Crystal, Space group, System, Functional, Remark, Highest-frequency Γ mode without LO–TO splitting [cm⁻¹]
monoclinic Be₂MgS₂Se, "Cc, No. 9", "+2.4% uniaxial strain along [001], other dimensions held", DFT-HSE06, without LO-TO splitting, 552
monoclinic Cd₂Mg₂STe₃, "Cm, No. 8", -1.2% biaxial strain in the (001) plane, DFT-PBEsol, without LO-TO splitting, 296
orthorhombic IrMoRhW, "Pmmm, No. 47", -, DFT-PBEsol, without LO-TO splitting, 213
rhombohedral AlPtS₂, "R3̄m, No. 166", -, DFT-PBEsol, without LO-TO splitting, 462